r2SCAN+rVV10 gives the etch step (*Si)(*SiH)2SiH + HCl(g) → (*SiH)2SiHCl + *SiH (HCl breaking the Si-Si back bond) on Si(110), with one H on each top Si atom (1.25 nm² cell) a Si-Cl distance at the transition state (a bond that the reaction forms) of 2.83 Å, a Si-H distance at the transition state (a bond that the reaction forms) of 1.84 Å, a chlorine–hydrogen separation in the transition state for the bond that breaks of 1.72 Å, a TS bond distance of the Si–Si bond cleaved in the reaction of 2.85 Å and a lower limit on the imaginary-mode frequency νi at the saddle point of 815 cm⁻¹.